Calculated properties

Co6 Sn6 Ti1 [P6/mmm, no. 191]
functional: PBEsol+DMFT
highest long-lived on-site d-electron moment in the paramagnetic (PM) phase: 0.583 Bohr magnetons
maximum instantaneous local moment of a d shell: 1.736 Bohr magnetons
quasiparticle mass renormalization: 1.526

Co2 Fe1 Ni1 Se6 [R3, no. 146]
functional: PBEsol+DMFT
highest long-lived on-site d-electron moment in the paramagnetic (PM) phase: 0.433 Bohr magnetons
maximum instantaneous local moment of a d shell: 1.736 Bohr magnetons

Co2 Si2 Y1 [I4/mmm, no. 139]
functional: PBEsol+DMFT
highest long-lived on-site d-electron moment in the paramagnetic (PM) phase: 0.143 Bohr magnetons
maximum instantaneous local moment of a d shell: 1.374 Bohr magnetons

(001)-oriented Nb1 Sn2 surface [I4/mmm, no. 139], 4.6 Å thin film
functional: PBEsol+DMFT
highest long-lived on-site d-electron moment in the paramagnetic (PM) phase: 0.354 Bohr magnetons
maximum instantaneous local moment of a d shell: 1.828 Bohr magnetons
quasiparticle mass renormalization: 1.177

Al1 Li1 Mo1 Os1 [F-43m, no. 216]
functional: PBEsol+DMFT
highest long-lived on-site d-electron moment in the paramagnetic (PM) phase: 0.055 Bohr magnetons
maximum instantaneous local moment of a d shell: 1.745 Bohr magnetons

Hf1 Ir1 Mn1 Rh1 [F-43m, no. 216], neutral antisite hafnium on the rhodium sublattice, 32-site supercell
functional: PBEsol+DMFT
highest long-lived on-site d-electron moment in the paramagnetic (PM) phase: 3.923 Bohr magnetons
maximum instantaneous local moment of a d shell: 4.027 Bohr magnetons

(100)-oriented Mn2 P2 Zr1 surface [I4/mmm, no. 139], 5.7 Å thin film
functional: PBEsol+DMFT
highest long-lived on-site d-electron moment in the paramagnetic (PM) phase: 1.831 Bohr magnetons
maximum instantaneous local moment of a d shell: 2.554 Bohr magnetons
quasiparticle mass renormalization: 2.846

Ca1 Ge2 Mn1 Ru1 [I-4m2, no. 119]
functional: PBEsol+DMFT
highest long-lived on-site d-electron moment in the paramagnetic (PM) phase: 2.923 Bohr magnetons
maximum instantaneous local moment of a d shell: 3.220 Bohr magnetons

Ag1 Co1 F4 [P2/m, no. 10], substitutional nickel on the cobalt site, 1 of 4 replaced
functional: PBEsol+DMFT
highest long-lived on-site d-electron moment in the paramagnetic (PM) phase: 2.853 Bohr magnetons
maximum instantaneous local moment of a d shell: 2.881 Bohr magnetons

LaNiO3 [Imma], neutral O vacancy (5-fold site), 40-atom cell
functional: PBEsol+DMFT
remark: doubtful: the result may owe much to the strain of another method's geometry
highest long-lived on-site d-electron moment in the paramagnetic (PM) phase: 1.477 Bohr magnetons
maximum instantaneous local moment of a d shell: 1.683 Bohr magnetons

Co1 Cr2 Te4, (001) film, thickness ≈ 12 Å, indices referred to the ordered cell
functional: PBEsol+DMFT
highest long-lived on-site d-electron moment in the paramagnetic (PM) phase: 3.957 Bohr magnetons
maximum instantaneous local moment of a d shell: 4.099 Bohr magnetons

CrSeI [Pmmn]
functional: PBEsol+DMFT
highest long-lived on-site d-electron moment in the paramagnetic (PM) phase: 3.277 Bohr magnetons
maximum instantaneous local moment of a d shell: 3.474 Bohr magnetons

Cr1 Mn1 Si2 Y1 [I-4m2, no. 119], substitutional iron on the manganese site, 1 of 5 replaced
functional: PBEsol+DMFT
highest long-lived on-site d-electron moment in the paramagnetic (PM) phase: 2.655 Bohr magnetons
maximum instantaneous local moment of a d shell: 3.174 Bohr magnetons

NiPd4Ag3 [Fmmm]
functional: PBEsol+DMFT
highest long-lived on-site d-electron moment in the paramagnetic (PM) phase: 0.858 Bohr magnetons
maximum instantaneous local moment of a d shell: 1.041 Bohr magnetons

D03 Fe3Ga, substitutional silicon on the iron site (next to 8 Fe), 16.7% Si doping
functional: PBEsol+DMFT
highest long-lived on-site d-electron moment in the paramagnetic (PM) phase: 2.204 Bohr magnetons
maximum instantaneous local moment of a d shell: 2.524 Bohr magnetons

Ge1 Si1 Ta2 Ti2 [P4mm, no. 99], neutral germanium vacancy, 24-site supercell
functional: PBEsol+DMFT
highest long-lived on-site d-electron moment in the paramagnetic (PM) phase: 0.258 Bohr magnetons
maximum instantaneous local moment of a d shell: 1.662 Bohr magnetons

RuCo2Ni3Al6 [I4mm], neutral Al vacancy (site 2 of 3), 24-atom cell
functional: PBEsol+DMFT
highest long-lived on-site d-electron moment in the paramagnetic (PM) phase: 0.303 Bohr magnetons
maximum instantaneous local moment of a d shell: 1.376 Bohr magnetons

Cl6 In2 Mn1 Pb1 [R-3, no. 148]
functional: PBEsol+DMFT
highest long-lived on-site d-electron moment in the paramagnetic (PM) phase: 4.849 Bohr magnetons
maximum instantaneous local moment of a d shell: 4.864 Bohr magnetons

1T-vanadium(II) bromide, sheet, 1-layer-thick film
functional: PBEsol+DMFT
remark: not the ground state
highest long-lived on-site d-electron moment in the paramagnetic (PM) phase: 2.994 Bohr magnetons
maximum instantaneous local moment of a d shell: 3.076 Bohr magnetons

Lu1 Mo1 O4 [C2/c, no. 15], substitutional zirconium on the lutetium site, 1 of 4 replaced
functional: PBEsol+DMFT
highest long-lived on-site d-electron moment in the paramagnetic (PM) phase: 1.586 Bohr magnetons
maximum instantaneous local moment of a d shell: 2.047 Bohr magnetons

WPt6Ni [P4/mmm], neutral W vacancy, 32-atom cell
functional: PBEsol+DMFT
highest long-lived on-site d-electron moment in the paramagnetic (PM) phase: 0.664 Bohr magnetons
maximum instantaneous local moment of a d shell: 1.053 Bohr magnetons

Cu3 O4 Sr1 [P4/mmm, no. 123], neutral strontium self-interstitial, 32-site supercell
functional: PBEsol+DMFT
highest long-lived on-site d-electron moment in the paramagnetic (PM) phase: 0.783 Bohr magnetons
maximum instantaneous local moment of a d shell: 0.926 Bohr magnetons

Co1 Mg1 Sn1 [P4/nmm, no. 129]
functional: PBEsol+DMFT
highest long-lived on-site d-electron moment in the paramagnetic (PM) phase: 0.254 Bohr magnetons
maximum instantaneous local moment of a d shell: 1.371 Bohr magnetons
quasiparticle mass renormalization: 1.433

(100)-oriented Co3 Si1 surface [Pmmn, no. 59], 5.9 Å thin film
functional: PBEsol+DMFT
highest long-lived on-site d-electron moment in the paramagnetic (PM) phase: 0.669 Bohr magnetons
maximum instantaneous local moment of a d shell: 1.552 Bohr magnetons
quasiparticle mass renormalization: 2.028